DFT results

With r2SCAN with HSE06 band edges, we obtain for antisite Al on the Cu sublattice (Al_{Cu}) in AlCuSeS (I2_12_12_1, orthorhombic) (remark: further charges may be stable) a charge-state transition level (0/+2) referenced to the VBM of 1.75 eV, a charge-state transition level (0/+2) under the CBM of 0.88 eV, a charge-state transition level (-1/0) referenced to the VBM of 2.52 eV and a charge-state transition level (-1/0) under the CBM of 0.10 eV.
With hybrid DFT (HSE06), we obtain for the Ta–C complex (Ta_{Zr}–C_{O}) in monoclinic ZrO2 a charge-state transition level (-1/+5) referenced to the VBM of 2.69 eV and a charge-state transition level (-1/+5) under the CBM of 2.51 eV.